DFT results

formula  theory  result
Ia-3 Sc2O3(100) on F-43m SiC(100)  r2SCAN+rVV10  minimum distance across the interface d_min 1.62 Å; dipole potential step across the interface -0.864 eV
Pd (100) grown on LaCuO2 (01-12)  r2SCAN+rVV10  minimum distance across the interface d_min 2.16 Å; dipole potential step across the interface 1.58 eV
AgIn5Se8 (001) grown on cubic C (100)  r2SCAN+rVV10  minimum distance across the interface d_min 1.78 Å
Fm-3m YB12(100) on F-43m ZnS(100), fit 2  r2SCAN+rVV10  minimum distance across the interface d_min 2.22 Å; dipole potential step across the interface -0.775 eV
Fd-3m LaRu2(111) on R-3m Sb2Te3(0001)  r2SCAN+rVV10  minimum distance across the interface d_min 2.60 Å; dipole potential step across the interface -1.74 eV
Ta3Al2C (110) grown on RbLuS2 (0001)  r2SCAN+rVV10  minimum distance across the interface d_min 3.31 Å; dipole potential step across the interface 2.68 eV
Fm-3m YSb(100) on Fm-3m ZrO2(111)  r2SCAN+rVV10  minimum distance across the interface d_min 2.27 Å; dipole potential step across the interface 0.419 eV
TiGa3 (112) grown on CaMoO4 (001)  r2SCAN+rVV10  minimum distance across the interface d_min 1.91 Å; dipole potential step across the interface -0.0130 eV
Hf2Si (001) grown on AlP (110)  r2SCAN+rVV10  minimum distance across the interface d_min 2.52 Å; dipole potential step across the interface -0.518 eV
Fm-3m Al(110) on Fd-3m La2Zr2O7(110)  r2SCAN+rVV10  minimum distance across the interface d_min 1.81 Å; dipole potential step across the interface 1.78 eV
Cu (111) grown on MgSiN2 (100)  r2SCAN+rVV10  minimum distance across the interface d_min 2.10 Å; dipole potential step across the interface 1.05 eV
I41md NbAs(101) on I-4 BPO4(100)  r2SCAN+rVV10  minimum distance across the interface d_min 2.16 Å; dipole potential step across the interface -0.710 eV
NbSe2 (0001) grown on As2Te3 (100)  r2SCAN+rVV10  minimum distance across the interface d_min 3.32 Å; dipole potential step across the interface 0.907 eV
P4/mmm MnAl(001) on P4mm BaTiO3(100)  r2SCAN+rVV10  minimum distance across the interface d_min 1.86 Å; dipole potential step across the interface 0.0231 eV
Ir (111) grown on trigonal GeO2 (10-10), coincidence cell 2  r2SCAN+rVV10  minimum distance across the interface d_min 1.98 Å
Co2Si (001) grown on AgTaF6 (110)  r2SCAN+rVV10  minimum distance across the interface d_min 2.06 Å; dipole potential step across the interface -1.97 eV
In (001) grown on Bi4Si3O12 (100)  r2SCAN+rVV10  minimum distance across the interface d_min 2.13 Å; dipole potential step across the interface -0.437 eV
Pnnm CaCl2(110) on P4mm BaTiO3(210)  r2SCAN+rVV10  minimum distance across the interface d_min 2.14 Å
Pm-3n Nb3Pt(100) on Pnma Sb2S3(100)  r2SCAN+rVV10  minimum distance across the interface d_min 2.35 Å; dipole potential step across the interface -0.814 eV
SrPd5 (10-10) grown on Si3Ge (210) [diamond structure (310)]  r2SCAN+rVV10  minimum distance across the interface d_min 2.28 Å; dipole potential step across the interface 0.334 eV
Fm-3m Ag(111) on Pbcn MgNb2O6(010), fit 3  r2SCAN+rVV10  minimum distance across the interface d_min 2.43 Å; dipole potential step across the interface -0.0488 eV
Re (10-11) grown on Mg4Ta2O9 (0001)  r2SCAN+rVV10  minimum distance across the interface d_min 2.21 Å; dipole potential step across the interface 2.68 eV
Nb6C5 (021) grown on MgF2 (101)  r2SCAN+rVV10  minimum distance across the interface d_min 2.12 Å; dipole potential step across the interface 0.166 eV
Au (110) grown on AgCu2PS4 (010)  r2SCAN+rVV10  minimum distance across the interface d_min 2.45 Å; dipole potential step across the interface 0.0670 eV
P63/mcm Hf5Al3N(10-11) on P-62m SrAs(10-10)  r2SCAN+rVV10  minimum distance across the interface d_min 2.59 Å; dipole potential step across the interface 0.889 eV
cubic C (111) grown on B2O3 (10-11), coincidence cell 2  r2SCAN+rVV10  minimum distance across the interface d_min 1.41 Å
Ag (111) grown on Sr4As2O (101), coincidence cell 3  r2SCAN+rVV10  minimum distance across the interface d_min 2.68 Å; dipole potential step across the interface 2.50 eV
Zr2Si (211) grown on hexagonal CdSe (10-10)  r2SCAN+rVV10  minimum distance across the interface d_min 2.63 Å; dipole potential step across the interface -0.410 eV
Mo3Te4 (11-20) grown on Cu2CdSiTe4 (103)  r2SCAN+rVV10  minimum distance across the interface d_min 2.51 Å; dipole potential step across the interface 0.563 eV
Fm-3m TiN(100) on I-4 ZnAl2Te4(100)  r2SCAN+rVV10  minimum distance across the interface d_min 2.77 Å; dipole potential step across the interface -2.74 eV
rhombohedral Ga2O3 (10-11) grown on BeO (10-10)  r2SCAN+rVV10  minimum distance across the interface d_min 1.62 Å
P6/mmm SrAg5(0001) on P63/mmc WS2(0001)  r2SCAN+rVV10  minimum distance across the interface d_min 2.66 Å; dipole potential step across the interface -0.0313 eV